Simulation summary

| crystal | case | theory | remark | result |
|---|---|---|---|---|
| the gas-phase dissociative electron attachment e⁻ + ZrI3 → ZrI2 + I⁻ | - | B2GP-PLYP-D3(BJ)//ωB97X-D3(BJ) | not checked against measurements | thermochemical threshold E_th(0 K) 0.96 eV |
| amorphous In-Ga-Zn oxide (In:Ga:Zn = 1:1:4) | O atom (bonded to 1 Ga and 3 Zn at 1.87 to 2.01 Å), defect-free, quenched sample 1 | DFT (r2SCAN) | such values missed their lab check; a learned potential made the glass | oxygen-17 quadrupolar coupling C_Q 2.43 MHz; quadrupolar asymmetry parameter η_Q 0.64 |
| the gas-phase oxidative addition Ru(CH2CHCHCH2)(CO)2 + SiH2Cl2 → Ru(CH2CHCHCH2)(SiH2Cl)Cl(CO)2 | - | r2SCAN-D4//ωB97X-D3(BJ) | the same calculation in ωB97M-V missed its lab check on transition metals' reaction enthalpies | ΔH_rxn at 298 K -42.3 kJ mol⁻¹ |
| an N vacancy near the interface of SiO2 on GaN(1-100) | 1.8 Å into the GaN from interface 2, at a site bonded to 4 Ga | HISS | one site in one model; a metastable level in HSE06; the same calculation in HSE06 missed its lab check | (0/-1) charge transition level above the VBM of GaN 3.63 eV |